We ran r2SCAN+SOC on YLuGe2 in Pbcm (2 + 2 superlattice) and found that its volume is 21.8 A^3/atom.
When MgCdZnHgSe4 in Pmm2, no. 25 (1/1 SL) is calculated with PBEsol, the formation energy is -0.64 eV per atom.
We ran PBEsol on CsRbAg2Cd2Se4 in P-4m2, no. 115 (1/1 SL) and found that its electron effective mass is 0.13 m0.
When VCrGaC in P-3m1, no. 164 is calculated with r2SCAN, the electronic density of states near the Fermi level (within about 0.4 eV) is 0.644 states/eV per atom.
When TiMo in Pmma, no. 51 (2/2 SL) is calculated with PBEsol, the calculated E_gap is 0.00 eV.
When CVMo in P3m1, no. 156 (1/1 SL) is calculated with PET-MAD-S 1.6 (machine-learned potential), the Hill shear modulus is 121.7 GPa, the Hill Young's modulus EH is 311.0 GPa, the highest zone-center phonon frequency of the computed cell is 658.9 1/cm, the polycrystalline Poisson's ratio ν (Hill average) is 0.278, the polycrystalline P-wave velocity is 7.234 km/s and the isotropic aggregate VS is 4.013 km/s.
We ran LDA on orthorhombic Ga2Se3 in Imm2, no. 44 and found that its calculated E_gap is 0.34 eV. Experimentally, Ga2Se3 (β, Cc) has a band gap of 2.04 eV (77 K, indirect, electroabsorption).
We ran PET-OMAD-S (machine-learned potential) on MgZn3Hg2Te2Se4 in Cm, no. 8 and found that its formation energy is -0.49 eV per atom.